We ran r²SCAN ΔSCF on an In atom (neighbours O at 2.04, 2.10, 2.12, 2.13 and 2.15 Å; nearest metal In at 3.19 Å; 2.6 Å from the defect) at interstitial H (charge +1; as a hydroxyl; nearest metals In at 2.6 Å, In at 2.8 Å, In at 2.9 Å, In at 2.9 Å and In at 3.1 Å) in amorphous In-Zn oxide (In:Zn = 5:1) (remark: not checked against measurements; a learned potential made the glass; without the cell's charged background, about 0.2 eV higher per unit of positive charge) and found that its In 3d XPS binding energy shift vs. the mean over In atoms in the defect-free film is 0.01 eV.
When an In atom (neighbours O at 2.12, 2.13, 2.14, 2.18 and 2.22 Å; nearest metal Ga at 3.15 Å; 2.54 Å from the defect) at interstitial H (charge +1; as a hydroxyl; nearest metals In at 2.5 Å, Zn at 2.5 Å, In at 2.6 Å, In at 2.8 Å and In at 3.0 Å) in In-Ga-Zn oxide (amorphous, 4:1:1 metal atomic ratio) is calculated with LAK ΔSCF on r²SCAN geometries (remark: not checked against measurements; a learned potential made the glass; without the cell's charged background, about 0.2 eV higher per unit of positive charge), the In 3d XPS binding energy shift vs. the mean over In atoms in the defect-free film is 0.74 eV.
We ran HSE06 ΔSCF on r²SCAN geometries on an In atom (neighbours O at 2.11, 2.12, 2.12 and 2.13 Å; H at 2.05 Å; nearest metal In at 3.27 Å; 2.05 Å from the defect) at interstitial H (charge -1; as H on metal; nearest metals In at 2.0 Å, In at 2.1 Å, In at 2.4 Å, In at 2.8 Å and In at 3.3 Å) in amorphous In2O3 (remark: not checked against measurements; a learned potential made the glass; usually not the lowest form at this charge; without the cell's charged background, about 0.2 eV higher per unit of positive charge) and found that its In 3d XPS binding energy shift vs. the mean over In atoms in the defect-free film is 0.32 eV.
We ran HSE06 ΔSCF on an In atom (bonded to 5 O at 2.08 to 2.15 Å; 3.3 Å from the defect's centre; 1.4 Å into the amorphous In2O3 from the interface) at an O vacancy with 2 La in place of 2 Hf beside it (charge +2; 1.5 Å into the amorphous HfO2 from the interface) in a stack of amorphous HfO2/amorphous In2O3 heterostructure (remark: atoms' shifts narrowly missed their lab check; one small model of the interface; includes a wider rearrangement of the stack) and found that its ΔBE (In 3d, same atom, with defect minus without) is 0.30 eV.
When an In atom (neighbours O at 2.05, 2.06, 2.15, 2.18 and 2.28 Å; nearest metal Ga at 2.86 Å; 2.43 Å from the defect) at an O vacancy (charge +2; the missing O was bonded to 4 In; nearest metals In at 2.3 Å, In at 2.4 Å, In at 2.6 Å, In at 2.7 Å and Ga at 3.3 Å) in In-Ga-Zn oxide (amorphous, 3:2:1 metal atomic ratio) is calculated with LAK ΔSCF on r²SCAN geometries (remark: not checked against measurements; a learned potential made the glass; the structure isn't a minimum in HSE06; without the cell's charged background, about 0.2 eV higher per unit of positive charge), the In 3d XPS binding energy shift vs. the mean over In atoms in the defect-free film is 0.52 eV.
When an In atom (neighbours O at 2.11, 2.14, 2.25, 2.30 and 2.47 Å; H at 1.84 Å; nearest metal In at 3.15 Å; 1.84 Å from the defect) at an O vacancy with one H 2.1 Å away (charge -1; as H on metal; the missing O was bonded to 3 In and 1 Zn; the metals nearest to the vacant site are Zn at 1.7 Å, In at 1.7 Å, In at 2.1 Å, In at 2.6 Å and Zn at 3.6 Å) in In-Ga-Zn oxide (amorphous, 2:1:2 metal atomic ratio) is calculated with r²SCAN ΔSCF (remark: not checked against measurements; a learned potential made the glass; it may ionize in a larger cell; metals trap two of the electrons, and in HSE06 such forms are almost never as stable as charge +1; without the cell's charged background, about 0.2 eV higher per unit of positive charge), the In 3d XPS binding energy shift vs. the mean over In atoms in the defect-free film is -0.26 eV.
When an In atom (neighbours O at 2.09, 2.13, 2.20, 2.21, 2.28 and 2.47 Å; nearest metal Zn at 3.05 Å) in amorphous In-Zn oxide (In:Zn = 1:3) (defect-free, quenched sample 7) is calculated with r²SCAN ΔSCF (remark: not checked against measurements; a learned potential made the glass), the In 3d XPS binding energy shift vs. the mean over In atoms in the defect-free film is 0.10 eV.
When an In atom (neighbours O at 2.00, 2.04, 2.06 and 2.18 Å; nearest metal In at 3.30 Å; 2.56 Å from the defect) at interstitial H (charge +1; as a hydroxyl; nearest metals Zn at 2.4 Å, Zn at 2.4 Å, In at 2.6 Å, Ga at 2.7 Å and In at 2.9 Å) in amorphous In-Ga-Zn oxide (In:Ga:Zn = 5:1:6) is calculated with r²SCAN ΔSCF (remark: not checked against measurements; a learned potential made the glass; without the cell's charged background, about 0.2 eV higher per unit of positive charge), the In 3d XPS binding energy shift vs. the mean over In atoms in the defect-free film is 0.46 eV.
When an In atom (with a share of the trapped electrons; neighbours O at 2.10, 2.13, 2.15 and 2.26 Å; nearest metal In at 2.67 Å; 4.56 Å from the defect) at interstitial H (charge -1; as a hydroxyl; nearest metals In at 2.6 Å, Zn at 2.6 Å, In at 2.6 Å, In at 2.9 Å and Zn at 2.9 Å) in amorphous InZnO_x (In/Zn = 1/1) is calculated with HSE06 ΔSCF on r²SCAN geometries (remark: not checked against measurements; a learned potential made the glass; metals trap two of the electrons, and in HSE06 such forms are almost never as stable as charge +1; includes a lasting rearrangement of the glass; without the cell's charged background, about 0.2 eV higher per unit of positive charge), the In 3d XPS binding energy shift vs. the mean over In atoms in the defect-free film is -0.39 eV.
We ran LAK ΔSCF on r²SCAN geometries on an In atom (with a share of the trapped electrons; neighbours O at 2.17, 2.20, 2.22, 2.24 and 2.32 Å; nearest metal In at 2.78 Å; 3.2 Å from the defect) at interstitial H (charge -1; as a hydroxyl; nearest metals In at 2.4 Å, Ga at 2.5 Å, In at 2.8 Å, In at 2.8 Å and In at 3.2 Å) in In-Ga-Zn oxide (amorphous, 2:1:1 metal atomic ratio) (remark: not checked against measurements; a learned potential made the glass; it may ionize in a larger cell; metals trap two of the electrons, and in HSE06 such forms are almost never as stable as charge +1; includes a lasting rearrangement of the glass; without the cell's charged background, about 0.2 eV higher per unit of positive charge) and found that its In 3d XPS binding energy shift vs. the mean over In atoms in the defect-free film is -0.81 eV.
We ran r²SCAN ΔSCF on an In atom (neighbours O at 2.02, 2.07, 2.22 and 2.22 Å; H at 1.74 Å; nearest metal Ga at 3.00 Å; 1.74 Å from the defect) at an O vacancy holding one H (charge -1; as H on metal; the missing O was bonded to 3 In; nearest metals In at 1.7 Å, In at 1.8 Å, In at 2.2 Å, Zn at 3.1 Å and In at 3.2 Å) in InGaZnO4 (amorphous) (remark: not checked against measurements; a learned potential made the glass; it may ionize in a larger cell; metals trap two of the electrons, and in HSE06 such forms are almost never as stable as charge +1; without the cell's charged background, about 0.2 eV higher per unit of positive charge) and found that its In 3d XPS binding energy shift vs. the mean over In atoms in the defect-free film is -0.60 eV.
When an In atom (neighbours O at 2.03, 2.05, 2.07 and 2.12 Å; nearest metal In at 3.11 Å; 2.44 Å from the defect) at an O vacancy (charge +2; the missing O was bonded to 2 In and 1 Zn; nearest metals Zn at 2.1 Å, In at 2.4 Å, In at 2.8 Å, Zn at 3.1 Å and Zn at 3.1 Å) in In-Ga-Zn oxide (amorphous, 2:1:3 metal atomic ratio) is calculated with LAK ΔSCF on r²SCAN geometries (remark: not checked against measurements; a learned potential made the glass; includes a lasting rearrangement of the glass; without the cell's charged background, about 0.2 eV higher per unit of positive charge), the In 3d XPS binding energy shift vs. the mean over In atoms in the defect-free film is 0.36 eV.
We ran r²SCAN ΔSCF on the nearest metal to an H on metal at an O vacancy holding one H (charge -1; with two electrons trapped on metals) in In-Ga-Zn oxide (amorphous, 10:1:1 metal atomic ratio) (remark: not checked against measurements; a learned potential made the glass; without the cell's charged background, about 0.2 eV higher per unit of positive charge; most sites may ionize in a larger cell; some sites aren't minima in HSE06; some sites include a lasting rearrangement of the glass; most sites are probably less stable than at charge +1) and found that its average In 3d chemical shift at 17 indium sites from the mean indium binding energy in the defect-free film is 0.02 eV, its ΔEB(In 3d) relative to the In average in the defect-free film (minimum of 17 In sites) is -0.38 eV, its ΔBE(In 3d) relative to the In mean in the defect-free film (max of 17 In sites) is 0.41 eV, its mean In 3d binding-energy shift of the 11 sites coordinated by 4 O and 1 H, referenced to the mean for In in the defect-free film is 0.09 eV and its mean In 3d binding-energy shift of the 6 sites coordinated by 5 O and 1 H, referenced to the mean for In in the defect-free film is -0.09 eV.
When an In atom (with a share of the trapped electrons; neighbours O at 2.13, 2.18 and 2.23 Å; H at 2.41 Å; nearest metal Zn at 2.83 Å; 1.41 Å from the defect) at an O vacancy with one H 2.8 Å away (charge -1; as H on metal; the missing O was bonded to 3 In; the metals nearest to the vacant site are In at 1.4 Å, Zn at 2.0 Å, Zn at 2.4 Å, In at 2.5 Å and Zn at 3.2 Å) in amorphous InZnO_x (In/Zn = 2/1) is calculated with LAK ΔSCF on r²SCAN geometries (remark: not checked against measurements; a learned potential made the glass; the structure isn't a minimum in HSE06; it may ionize in a larger cell; metals trap two of the electrons, and in HSE06 such forms are almost never as stable as charge +1; without the cell's charged background, about 0.2 eV higher per unit of positive charge), the In 3d XPS binding energy shift vs. the mean over In atoms in the defect-free film is -0.05 eV.
We ran HSE06 ΔSCF on r²SCAN geometries on an In atom (with a share of the trapped electrons; neighbours O at 2.07, 2.16 and 2.23 Å; nearest metal Ga at 2.64 Å; 1.25 Å from the defect) at an O vacancy (charge 0; the missing O was bonded to 1 In, 1 Ga and 1 Zn; nearest metals In at 1.3 Å, Ga at 1.7 Å, Zn at 3.2 Å, In at 3.4 Å and Zn at 3.5 Å) in In-Ga-Zn oxide (amorphous, 1:2:1 metal atomic ratio) (remark: not checked against measurements; a learned potential made the glass; includes a lasting rearrangement of the glass) and found that its In 3d XPS binding energy shift vs. the mean over In atoms in the defect-free film is 0.20 eV.
We ran PBEsol ΔSCF on r²SCAN geometries on In on Hf's site next to In on Hf's site in monoclinic HfO2 (space group P21/c) (charge 0, atom: In with 6 O at 2.08 to 2.31 Å, part of the defect) (remark: such values missed their lab check, which had only other elements) and found that its In 3d core-level shift with respect to In_Hf in the -1 charge state is 0.46 eV.
We ran LAK ΔSCF on r²SCAN geometries on an In atom (with a share of the trapped electrons; neighbours O at 2.24, 2.25, 2.27 and 2.28 Å; nearest metal In at 2.95 Å; 5.06 Å from the defect) at interstitial H (charge -1; as a hydroxyl; nearest metals Ga at 2.4 Å, Ga at 2.7 Å, In at 2.7 Å, Ga at 2.8 Å and In at 3.2 Å) in amorphous InGaO_x (In/Ga = 1/5) (remark: not checked against measurements; a learned potential made the glass; it may ionize in a larger cell; metals trap two of the electrons, and in HSE06 such forms are almost never as stable as charge +1; without the cell's charged background, about 0.2 eV higher per unit of positive charge) and found that its In 3d XPS binding energy shift vs. the mean over In atoms in the defect-free film is -0.89 eV.
We ran LAK ΔSCF on r²SCAN geometries on the nearest metal to an H on metal at an O vacancy holding one H (charge -1; with two electrons trapped on metals) in In-Ga-Zn oxide (amorphous, 3:1:2 metal atomic ratio) (remark: not checked against measurements; a learned potential made the glass; without the cell's charged background, about 0.2 eV higher per unit of positive charge; most sites may ionize in a larger cell; some sites aren't minima in HSE06; some sites include a lasting rearrangement of the glass; most sites are probably less stable than at charge +1) and found that its average In 3d chemical shift at 7 indium sites from the mean indium binding energy in the defect-free film is -0.04 eV, its ΔEB(In 3d) relative to the In average in the defect-free film (minimum of 7 In sites) is -0.23 eV, its ΔBE(In 3d) relative to the In mean in the defect-free film (max of 7 In sites) is 0.19 eV, its mean In 3d binding-energy shift of the 4 sites coordinated by 4 O and 1 H, referenced to the mean for In in the defect-free film is -0.05 eV and its mean In 3d binding-energy shift of the 3 sites coordinated by 5 O and 1 H, referenced to the mean for In in the defect-free film is -0.02 eV.
When an In atom (bonded to 5 O at 2.06 to 2.31 Å; 2.4 Å from the defect's centre; 4.5 Å into the amorphous InGaZnO4 from the interface) at C on O's site with added H (charge +7; 4.5 Å into the amorphous InGaZnO4 from the interface) in a stack of amorphous SiO2 on amorphous InGaZnO4 is calculated with PBEsol ΔSCF on HSE06 geometries (remark: atoms' shifts narrowly missed their lab check; one small model of the interface; includes a wider rearrangement of the stack; an unsure alignment; atoms move off their sites), the ΔBE(In 3d) vs. the interior mean of defect-free amorphous InGaZnO4 is 0.84 eV, the In 3d core-level shift in the initial-state approximation, relative to the average for atoms inside the amorphous InGaZnO4 in the absence of the defect is 1.03 eV and the core-hole screening part of the indium 3d XPS peak shift from the mean position inside the defect-free amorphous InGaZnO4 layer is -0.19 eV.
When an In atom (with a share of the trapped electrons; neighbours O at 2.15, 2.16, 2.19, 2.39 and 2.43 Å; nearest metal In at 2.84 Å; 3.07 Å from the defect) at interstitial H (charge -1; as a hydroxyl; nearest metals Zn at 2.7 Å, In at 2.7 Å, In at 3.1 Å, Zn at 3.2 Å and Ga at 3.3 Å) in In-Ga-Zn oxide (amorphous, 1:4:1 metal atomic ratio) is calculated with r²SCAN ΔSCF (remark: not checked against measurements; a learned potential made the glass; metals trap two of the electrons, and in HSE06 such forms are almost never as stable as charge +1; without the cell's charged background, about 0.2 eV higher per unit of positive charge), the In 3d XPS binding energy shift vs. the mean over In atoms in the defect-free film is -0.18 eV.
When an In atom (bonded to 6 O at 2.01 to 2.42 Å; 2.7 Å from the defect's centre; 2.6 Å into the amorphous InGa3Zn2O8 from the interface) at an O vacancy with added N (charge +5; 0.3 Å into the amorphous InGa3Zn2O8 from the interface) in a stack of amorphous HfO2/amorphous InGa3Zn2O8 heterostructure is calculated with r²SCAN ΔSCF on HSE06 geometries (remark: atoms' shifts narrowly missed their lab check; one small model of the interface; includes a wider rearrangement of the stack; atoms move off their sites), the ΔBE(In 3d) vs. the interior mean of defect-free amorphous InGa3Zn2O8 is 0.93 eV.
When an In atom (with a share of the trapped electrons; neighbours O at 2.16, 2.21, 2.23 and 2.26 Å; nearest metal Zn at 2.63 Å; 2.59 Å from the defect) at interstitial H (charge -1; as a hydroxyl; nearest metals Zn at 2.4 Å, Zn at 2.4 Å, Zn at 2.4 Å, Zn at 2.4 Å and In at 2.5 Å) in amorphous InZnO_x (In/Zn = 1/2) is calculated with LAK ΔSCF on r²SCAN geometries (remark: not checked against measurements; a learned potential made the glass; it may ionize in a larger cell; metals trap two of the electrons, and in HSE06 such forms are almost never as stable as charge +1; without the cell's charged background, about 0.2 eV higher per unit of positive charge), the In 3d XPS binding energy shift vs. the mean over In atoms in the defect-free film is -0.58 eV.
We ran LAK ΔSCF on r²SCAN geometries on an In atom (with a share of the trapped electrons; neighbours O at 2.05, 2.23, 2.31 and 2.41 Å; nearest metal In at 2.70 Å; 3.71 Å from the defect) at interstitial H (charge -1; as a hydroxyl; nearest metals Ga at 2.3 Å, Ga at 2.6 Å, In at 2.6 Å, In at 2.9 Å and Ga at 3.1 Å) in amorphous InGaO_x (In/Ga = 1/1) (remark: not checked against measurements; a learned potential made the glass; metals trap two of the electrons, and in HSE06 such forms are almost never as stable as charge +1; includes a lasting rearrangement of the glass; without the cell's charged background, about 0.2 eV higher per unit of positive charge) and found that its In 3d XPS binding energy shift vs. the mean over In atoms in the defect-free film is -0.28 eV.
When an In atom (with a share of the trapped electrons; neighbours O at 2.08, 2.23, 2.41 and 2.51 Å; nearest metal Ga at 2.69 Å; 1.58 Å from the defect) at an O vacancy holding one H (charge -1; as H on metal; the missing O was bonded to 1 In and 2 Ga; nearest metals Ga at 1.5 Å, In at 1.6 Å, Ga at 2.3 Å, Ga at 3.3 Å and In at 3.4 Å) in amorphous InGaO_x (In/Ga = 1/2) is calculated with HSE06 ΔSCF on r²SCAN geometries (remark: not checked against measurements; a learned potential made the glass; metals trap two of the electrons, and in HSE06 such forms are almost never as stable as charge +1; without the cell's charged background, about 0.2 eV higher per unit of positive charge), the In 3d XPS binding energy shift vs. the mean over In atoms in the defect-free film is -0.34 eV.